amorphous SiO2 surface bearing 4.1 OH groups per nm², reaction O-H* + HfCl4 → O-HfCl3* + HCl at a full inhibitor layer of butyl(dimethylamino)dimethylsilane (bound by SiMe2(nBu)(NMe2) + H* → SiC6H15* + C2H7N; 2.1 per nm²), 1.45 nm² cell | r2SCAN+rVV10 (remark: an unconfirmed saddle; one patch of a glass that a learned potential made; the slab has a lower form) | Bader charge of the reacting O atom at the transition state: -1.49 e | Bader charge of the reacting H atom at the transition state: 0.47 e | Bader charge of the reacting Hf atom at the transition state: 2.49 e | Bader charge of the reacting Cl atom at the transition state: -0.47 e